Simulation summary

Formula  Symmetry  System  Theory  Remark  Result  experiment
V₄AgAuS₈  No. 8  -  DFT-r2SCAN  -  calculated band gap 0.00 eV  -
orthorhombic tridymite (silicon dioxide)  No. 20  +5.4% [001]/[100] shear strain  PET-OMat-S (machine-learned potential)  -  energy relative to the unstrained cell 3.193 meV/atom; shear stress 1.178 GPa  -
AuP₃O₈  No. 12  -  DFT-r2SCAN  doubtful: two programs disagree under PBEsol  extinction coefficient at 193 nm 0.196  -
Ga₆AlAs₆Sb  No. 160  +3% equibiaxial strain in (112̄0)  PET-OMat-S+D3(BJ) (machine-learned potential)  -  energy relative to the unstrained cell 17.49 meV/atom; mean in-plane stress, positive in tension 3.789 GPa  -
MnRh  Pm-3m  spins up-up-down  EV93  -  net magnetic moment 0.72 μB/atom  -
In4Ga2AlP7  R3m  -0.5% uniaxial strain along [1-100]  PET-MAD-S 1.6 (machine-learned potential)  -  volume 23.3 Å³/atom  -
Rb3RhClF5  Cm  -  DFT-HSE06  -  lattice constant a 11.30 Å; lattice constant b 6.435 Å; lattice constant c 7.047 Å; density 3.223 g/cm³; mean distance to the nearest neighbour 2.252 Å; β of the conventional cell 100.0 °  -
Al₂GaN₂As  No. 107  -  PET-OMAD-S (machine-learned potential)  -  formation energy -0.29 eV/atom  -
Y₂H₂BrI₃  No. 164  P3̄m1 ordered phase, 20% dissimilar pairs  r²SCAN+D3(BJ)  -  formation energy -1.67 eV/atom  -
CuTlO₂  No. 115  -  DFT-r2SCAN  -  density of states within about 0.2 eV of the Fermi level 0.675 states/eV per atom; mean Fermi velocity 1.300 10⁵ m/s; elastic constant C11 162.8 GPa; elastic constant C12 121.4 GPa; elastic constant C13 93.12 GPa; elastic constant C33 72.85 GPa  -
Ga₃AlN₃Sb  No. 6  -  DFT-PBEsol  -  formation energy -0.36 eV/atom  -
Cu4LiAl  C2/m  -  DFT (LDA)  -  calculated band gap 0.00 eV  -
Y2Ga2Ge2N  I4/mmm  at 2.5 GPa  DFT-r2SCAN  -  volume 18.3 Å³/atom  -
PtTa₂Te₆  No. 2  -  rev-vdW-DF2  doubtful: it relaxed to a cell whose proportions differ from the given one's by over 8%  volume 27.1 Å³/atom  -
NaPbCoH₆  No. 216  -  AM05  -  formation energy -0.03 eV/atom  -
Chevrel-phase Mo₃Se₄  -  -  OFR2  -  calculated band gap 0.00 eV  band gap = 0 eV (Chevrel phase, a metal, no gap)
RbIrSbO₆  No. 149  -  DFT-r2SCAN  -  volume 16.9 Å³/atom  -
Ru₃PtNiAl₅  No. 99  +1.5% [001]/[100] shear strain  DFT-PBEsol  -  density of states within about 0.2 eV of the Fermi level 0.434 states/eV per atom; energy relative to the unstrained cell 1.030 meV/atom; shear stress 1.687 GPa  -
YInHf₂O₇  No. 74  -  DFT-r2SCAN  -  volume 12.8 Å³/atom  -
PbHgSSe  No. 156  -  MS-B86bl  -  volume 33.2 Å³/atom  -
CdSnMg₂O₄  No. 25  -  MACE-MPA-0 (machine-learned potential)  without LO-TO splitting  highest zone-center phonon frequency 584 cm-1  -
Cd4HgS4Te  Cm  -0.8% biaxial strain in the (001) plane  DFT-HSE06  -  longest distance from S to its first shell of neighbours 2.574 Å; strain normal to the (001) plane 0.993 %  -
In3Al2P2N2As  Pm  +3% uniaxial strain along [001]  DFT-PBEsol  -  energy relative to the unstrained cell 6.776 meV/atom; uniaxial stress, positive in tension 3.833 GPa  -
chromium(III) phosphate (CrPO₄)  No. 63  pressurized to 15 GPa  DFT-r2SCAN  -  shear modulus (Hill average) 101.5 GPa; Young's modulus (Hill average) 260.6 GPa; Poisson's ratio (Hill average) 0.283; longitudinal speed of sound in a polycrystal 8.792 km/s; transverse speed of sound in a polycrystal 4.833 km/s; elastic Debye temperature 761.1 K  -
Fe₆BSi₂  No. 189  -  WC  -  net magnetic moment 1.33 μB/atom  -
Mg2ZrTiO6  R3  +3% biaxial strain in the (11-20) plane, other dimensions held  DFT-PBEsol  -  calculated smallest direct gap 3.631 eV  -
cuprous telluride (Cu₂Te)  No. 63  -  DFT (LDA)  -  density of states within about 0.2 eV of the Fermi level 0.424 states/eV per atom  -
rutile nickel(II) fluoride  No. 136  -  DFT-r2SCAN  doubtful  calculated smallest direct gap 3.046 eV  band gap = 9.0 eV
Re2O2BrCl3  C2  -  r²SCAN+rVV10  -  mean distance from the Re site to its 2 nearest neighbours 1.858 Å  -
Fe2Co3Al  C2/m  -  DFT-r2SCAN  -  net magnetic moment 1.72 μB/atom  -
AuInS₂  No. 84  -  DFT-r2SCAN  -  bulk modulus 10 GPa  -
Ba₈Cu₃Au₃Zn₂  No. 1  -  PET-OMat-S (machine-learned potential)  -  shear modulus (Hill average) 9.88 GPa; Young's modulus (Hill average) 25.73 GPa; energy relative to the Fmm2 order with 100% unlike pairs 2.092 meV/atom; Poisson's ratio (Hill average) 0.301; longitudinal speed of sound in a polycrystal 2.399 km/s; transverse speed of sound in a polycrystal 1.279 km/s  -